DFT results

According to DFT (r2SCAN), Mg substituting for W at the (114)[1-10] symmetric tilt grain boundary in C11b WSi2 (substituting on the most open W site, one solute atom per 0.82 nm²) (remark: not checked against measurements) has a segregation energy from a substitutional site in bulk WSi2 (negative if bound) of -1.29 eV.